Calculated properties

At the r²SCAN level, SrNdGaO4 in I4mm (remark: 4f moments left out) shows a magnetization M of 0.00 μB per atom.

According to r²SCAN, MgCsF3 in Pm-3m has a magnetization M of 0.00 μB per atom.

According to r2SCAN+U, Na2FeO4 in Cmcm has a magnetization M of 0.00 μB per atom.

At the r²SCAN level, W3La2O12 in C2/c shows a magnetization M of 0.00 μB per atom.

At the r²SCAN level, Pr2FeAl4Si2 in I4/mmm (remark: 4f moments left out) shows a magnetization M of 0.00 μB per atom.

According to r²SCAN, Sr2P2O7 in Pnma has a magnetization M of 0.00 μB per atom.

At the r²SCAN level, BiPd2Ca5 in I4/mcm shows a magnetization M of 0.00 μB per atom.

According to r²SCAN, beta-Be has a magnetization M of 0.00 μB per atom.